When the Zn-Zn pair (ZnSi–ZnSi) in silicon (charge -1, spin 1/2, about C2h symmetry, nucleus: Si with 4 Si at 2.36 Å, 3.84 Å from the atom with the most spin, mean of 4 alike) is calculated with DD-PBE0 on HSE06 geometries (remark: probably depends on the cell's size; the isotropic part lacks core polarization), the ²⁹Si Fermi contact term is -3.39 MHz and the axial component b of the ²⁹Si hyperfine tensor (A∥ = a + 2b) is -1.70 MHz.